Co3H (space group P63/mmc) | r2SCAN | shear modulus: 116 GPa | tensile modulus: 296 GPa
GePdSn (space group C2/m) | r2SCAN | volume per atom: 21 Å³ per atom
hollandite-type manganese(IV) oxide | r²SCAN+U | energy gain of noncollinear order over the lowest collinear state: 0.0 meV per magnetic atom | energy gain of noncollinear order at fixed geometry: 0.0 meV per magnetic atom | noncoplanar stabilization energy relative to the most stable coplanar or collinear spin configuration: 0.0 meV per magnetic atom | energy lowering from the trial's own spin structure to the most stable one found, whether collinear or non-collinear: 0.0 meV per magnetic atom | net magnetization per magnetic atom after relaxation of the spin directions: 0.00 Bohr magnetons | μ₀M (noncollinearity allowed): 0.00 T
Fe2SiV (space group Fm-3m), double counting: fixed, bands: r2scan, kelvin: 600 | r²SCAN+DMFT at 600 K with a fixed double counting, paramagnetic | DMFT spectral gap in the paramagnetic state: 0.0 eV
MoRh7 (space group P-6m2) | r2SCAN | mass density: 12.20 g/cm3 | cohesion energy: 5.57 eV/atom | total DOS at the Fermi energy: 1.26 per eV per atom
NaNi5O15Sr5 (space group C2) | r²SCAN+U | largest atomic magnetic moment: 1.94 Bohr magnetons | magnetic polarization J: 0.00 T | energy of the lowest non-ferromagnetic order relative to the ferromagnetic state: -3 meV per magnetic atom
Na2AgO2 (space group Immm) | r2SCAN | mass density: 4.22 g/cm3 | energy relative to competing phases: 67 meV per atom | cohesion energy: 3.13 eV/atom
Ca3MoO5 (space group C2/c) | r2SCAN | volume per atom: 13 Å³ per atom